First-principles data

formula, space group, system, functional, net magnetization [μB per atom]
tetragonal FeCoNiAl intermetallic, "P4mm, No. 99", "(110) facet, slab thickness = 6.1 Å", DFT (PBEsol), 1.07
LaSe, -, "(001) film, about 9 Å thick, with Gd for the outermost La", DFT (PBE), 2.28
trigonal Co1 O1 S1, "P3m1, No. 156", "two-dimensional (2D) nanosheet, layer number N = 1", PBE+D3(BJ), 0.33
iron monoboride (FeB), -, "thin film exposing the (001) face, ~8 Å thick, outermost Fe replaced by Ni", DFT (PBEsol), 0.59